First-principles data

formula, space group, functional, volume [Å³/atom]
Nb-Al compound NbAl4, Cm, SevenNet-l3i5 (machine-learned potential), 17
LaAgS2O8, P-3m1, r²SCAN, 15
Sc3HfTi4N8 (scandium hafnium titanium nitride), C2/m, r²SCAN, 10
Ca-Zn-Cu-Al compound Ca2Zn2CuAl, Cmcm, PET-MAD-S 1.6 (machine-learned potential), 19
lanthanum yttriate, P-6m2, HSE, 20
Ni-Pd-Al compound NiPdAl2, P21, MACE-MPA-0 (machine-learned potential), 14
ordered Rb0.5K0.5CO, Cmcm, GGA-PBEsol, 17
Li-Ca-Zn-Sn compound LiCa5Zn5Sn, Imm2, r²SCAN, 23
ordered Rb0.5Cs0.5Au2As0.25P0.75, C222, PET-OMAD-S (machine-learned potential), 31
Nb3Mo2CrC6 (niobium molybdenum chromium carbide), C2/m, PET-OMat-S (machine-learned potential), 11
Sr-Mg-Cu-Ga compound SrMgCu2Ga2, P-3m1, r²SCAN, 19
FeNiTi2O6 (iron nickel titanium oxide), R3, SevenNet-l3i5 (machine-learned potential), 11